Calculated properties

DFT-r2SCAN run on SnGe [I-4m2] finished: formation energy = 0.28 eV per atom
DFT-r2SCAN run on NaBaF₃ [No. 221] finished: formation energy = -3.56 eV per atom
DFT-PBEsol run on NaBO₂ [No. 14] finished: formation energy = -2.28 eV per atom [lab value: NaBO2 (R-3c): formation enthalpy = -977 kJ/mol (298 K)]
DFT-PBE run on AuNi₄In₃ [No. 187] (remark: doubtful: it includes the strain energy of another functional's geometry) finished: formation energy = 0.31 eV per atom
DFT-r2SCAN run on TiWC₂ [No. 123] finished: formation energy = -0.55 eV per atom
optB88-vdW run on ScYN₂ [No. 156] (remark: doubtful: it includes the strain energy of another functional's geometry) finished: formation energy = -2.06 eV per atom
DFT-PBEsol run on Hg₄Zn₂Se₃Te₃ [No. 6] finished: formation energy = -0.26 eV per atom
DFT (LDA) run on WNbSe₂Te₂ [No. 156] (remark: doubtful: it includes the strain energy of another functional's geometry) finished: formation energy = -0.49 eV per atom
LAK run on Ta2NbAl9 [Fmmm] (remark: doubtful: it includes the strain energy of another functional's geometry) finished: formation energy = -0.42 eV per atom
PET-MAD-S 1.6 (machine-learned potential) run on CuBiCl₄ [No. 166] finished: formation energy = -0.74 eV per atom
DFT-PBE run on Ga₂Ge₂O₇ [No. 227] finished: formation energy = -1.51 eV per atom
PET-OMAD-S (machine-learned potential) run on MgCdZn₂S₄ [No. 156] finished: formation energy = -0.90 eV per atom
rev-vdW-DF2 run on SnCdSe₂ [No. 187] finished: formation energy = -0.25 eV per atom
revTPSS run on TaRuIrCo [No. 47] (remark: doubtful: it includes the strain energy of another functional's geometry) finished: formation energy = -0.38 eV per atom
DFT-PBEsol run on Au₂PdSn [No. 225] finished: formation energy = -0.15 eV per atom
RPBE run on W₄S₃Se₅ [No. 156], ordered, space group P3m1, 25% unlike pairs (remark: doubtful: it includes the strain energy of another functional's geometry) finished: formation energy = -0.51 eV per atom
PET-OMAD-S (machine-learned potential) run on BeMg₃S₃Se [No. 160] finished: formation energy = -1.19 eV per atom
DFT-PBE run on GaBSb₂ [No. 187] (remark: doubtful: it includes the strain energy of another functional's geometry) finished: formation energy = 0.80 eV per atom
PBE+U run on Sr3V2ReO9 [C2] finished: formation energy = -2.80 eV per atom
DFT (LDA) run on ZnBi₂SnO₆ [No. 146] (remark: doubtful: it includes the strain energy of another functional's geometry) finished: formation energy = -1.76 eV per atom
DFT-r2SCAN run on W₂MoReTe₈ [No. 6] (remark: doubtful: it includes the strain energy of another functional's geometry) finished: formation energy = -0.11 eV per atom
PET-MAD-S 1.6 (machine-learned potential) run on PtSe [No. 194] finished: formation energy = -0.03 eV per atom
DFT-PBE run on MgZnO2 [Pmn21] finished: formation energy = -2.09 eV per atom
PBE+U run on MoMn₂BiO₈ [No. 12] finished: formation energy = -1.79 eV per atom
DFT-PBE run on BaSc₂HfO₆ [No. 155] finished: formation energy = -3.21 eV per atom
revTPSS run on NaLaZr₂O₆ [No. 123] (remark: doubtful: it includes the strain energy of another functional's geometry) finished: formation energy = -3.18 eV per atom
DFT-PBE run on Pb₅SeTe₄ [No. 139] (remark: doubtful: it includes the strain energy of another functional's geometry) finished: formation energy = -0.42 eV per atom
MACE-MPA-0+D3(BJ) (machine-learned potential) run on GeSiO4 [P2] finished: formation energy = -2.41 eV per atom
PBE+U run on KCr₃TaO₉ [No. 31] finished: formation energy = -2.36 eV per atom
DFT-PBEsol run on In₅Al₂PAs₆ [No. 44] finished: formation energy = -0.25 eV per atom
vdW-DF-cx run on HgLi3 [I4/mmm] finished: formation energy = -0.33 eV per atom
DFT-r2SCAN run on ZrHf2TiSi4 [Pmm2] (remark: doubtful: it includes the strain energy of another functional's geometry) finished: formation energy = -0.47 eV per atom